Calculated properties

rev-vdW-DF2 predicts that a 2-atom Ag cluster on the bare GaN(10-10) surface (most stable cluster geometry obtained, surface reaction not included) (remark: the same calculation in r2SCAN+rVV10 missed its lab check) has a binding energy per atom against isolated adatoms (positive if bound) of 0.51 eV, an energy to detach one atom as an isolated adatom of 1.02 eV, an energy per atom relative to the bulk metal of 0.80 eV and a binding energy per atom against free atoms (positive if bound) of 1.97 eV.
r2SCAN+rVV10 gives the reaction SiH2Cl* → SiH2* + Cl* (decomposition of an adsorbed fragment; the group's Cl moves to a surface Ge atom that is three or more bonds from its site, and its Si atom bonds to a surface Ge atom that is two bonds from its site) at the two atoms of one dimer (Ge-SiH2Cl and Ge-Cl) on otherwise clean Si(001)-2×1, with its top layer of Ge (2.36 nm² cell) (remark: a state with two lone dangling bonds may have a lower, spin-polarized form) a zero-point correction to the reaction energy of -0.01 eV.
r2SCAN ΔSCF on r2SCAN+rVV10 geometries gives an O atom (bonded to H and P; accepting an H bond from O, donating an H bond to O; one of 2 alike) of intact adsorbed BuPO3H2 on dried amorphous SiO2, with strained, exposed Si and 1.4 free OH per nm² (coverage 0.69 per nm²) (remark: not checked against measurements; one small patch, and a learned potential made the glass; the surface is metastable, as it has a lower form; at best metastable, as a reacted form is lower) a core-level O 1s binding-energy shift (relative to O bonded to H and P in gaseous BuPO3H2) of -0.01 eV, an initial-state part of the O 1s shift (relative to O bonded to H and P in gaseous BuPO3H2) of 1.23 eV and a final-state (screening) part of the O 1s shift (relative to O bonded to H and P in gaseous BuPO3H2) of -1.24 eV.
scalar-relativistic MP2 gives the isolated neutral H–K diatomic system (lowest state identified, spin-unrestricted SCF) (remark: unlike r2SCAN's) a net number of unpaired spins (0.2 Å apart) of 0.00.